Simulation summary

Task: estimate the PBE+D3(BJ) result for Nb2O3Se (P3m1) (+1.5% biaxial strain in the (0001) plane).
Answer: (0001) out-of-plane strain -0.682 %

Q: What does PBEsol give for MoRu (P-6m2) (biaxial ε_∥ = +2.4%, (0001) plane)?
A: The (0001) out-of-plane strain is -1.579 %.

Q: What does PBEsol give for MgZn₅O₆ (R3) (biaxial ε_∥ = +2%, (0001) plane)?
A: The (0001) out-of-plane strain is -2.213 %.

Task: estimate the rev-vdW-DF2 result for hexagonal MoTe₂ (biaxial ε_∥ = +2%, (0001) plane).
Answer: (0001) out-of-plane strain -1.037 %

Q: What does PBE give for Ge₂Si₃C₃Sn₂ (R3m) (biaxial ε_∥ = +2.4%, (0001) plane)?
A: The (0001) out-of-plane strain is -0.702 %.

Task: estimate the PBEsol result for Ta₅N₆ (P6₃/mcm) (biaxial ε_∥ = -2%, (0001) plane).
Answer: (0001) out-of-plane strain 1.323 %

Q: What does PBE give for In3GaSbAs3 (R3m) (+1% biaxial strain in the (0001) plane)?
A: The (0001) out-of-plane strain is -0.517 %.

Task: estimate the r²SCAN+D3(BJ) result for beta-H₂CdO₂ (biaxial ε_∥ = +1%, (0001) plane).
Answer: (0001) out-of-plane strain -0.907 %

Q: What does PBE give for hexagonal GaP (biaxial ε_∥ = +1%, (0001) plane)?
A: The (0001) out-of-plane strain is -0.336 %.

Q: What does PBEsol give for Ti₅W₃C₄ (R3m) (biaxial ε_∥ = -1%, (0001) plane)?
A: The (0001) out-of-plane strain is 0.749 %.

Task: estimate the r2SCAN result for InGaS₃ (R3c) (biaxial ε_∥ = -3%, (0001) plane).
Answer: (0001) out-of-plane strain 2.234 %

Q: What does r2SCAN give for TiTaNb₂Co₈ (R3m) (biaxial ε_∥ = +3%, (0001) plane)?
A: The (0001) out-of-plane strain is -1.965 %.

Q: What does PBEsol give for RuIrCo (P3m1) (biaxial ε_∥ = -0.75%, (0001) plane)?
A: The (0001) out-of-plane strain is 0.348 %.

Task: estimate the rev-vdW-DF2 result for InAlSeTe (P3m1) (biaxial ε_∥ = +1.6%, (0001) plane).
Answer: (0001) out-of-plane strain -0.986 %

Q: What does PBE give for HfSiC2 (P3m1) (-1.5% biaxial strain in the (0001) plane)?
A: The (0001) out-of-plane strain is 0.750 %.

Q: What does PBE+D3(BJ) give for W₃MoSe₈ (P-6m2) (biaxial ε_∥ = -2%, (0001) plane)?
A: The (0001) out-of-plane strain is 0.810 %.

Task: estimate the r2SCAN result for La3AgGeS7 (P63) (-1% biaxial strain in the (0001) plane).
Answer: (0001) out-of-plane strain 0.928 %

Task: estimate the PBE result for LaYAl₂O₆ (R32) (biaxial ε_∥ = -0.5%, (0001) plane).
Answer: (0001) out-of-plane strain 0.240 %

Q: What does LDA give for Pb₃SiS₈ (R-3m) (biaxial ε_∥ = -0.8%, (0001) plane)?
A: The (0001) out-of-plane strain is 0.463 %.

Q: What does PBE give for AgAlTe₂ (P-3m1) (biaxial ε_∥ = +1.5%, (0001) plane)?
A: The (0001) out-of-plane strain is -1.463 %.

Q: What does LDA give for alpha-Ge₃N₄ (biaxial ε_∥ = +4.5%, (0001) plane)?
A: The (0001) out-of-plane strain is -2.759 %.

Q: What does PBEsol give for TaNbN2 (P-6) (-1% biaxial strain in the (0001) plane)?
A: The (0001) out-of-plane strain is 0.543 %.

Q: What does PBE+D3(BJ) give for SbVAs₂F₂ (P-6m2) (biaxial ε_∥ = -4.5%, (0001) plane)?
A: The (0001) out-of-plane strain is 1.274 %.

Task: estimate the PBE result for InGaPSb (P3m1) (biaxial ε_∥ = -1%, (0001) plane).
Answer: (0001) out-of-plane strain 0.472 %